Task: estimate the DFT-r2SCAN result for orthorhombic SrLaInO₄ (Pca2₁, orthorhombic) (remark: without LO-TO splitting).
Answer: highest Γ-point phonon frequency 624 1/cm

Q: What does r2SCAN+U give for hexagonal KCoP₃O₉ (P-6c2, hexagonal) (remark: without LO-TO splitting)?
A: The highest Γ-point phonon frequency is 1346 1/cm.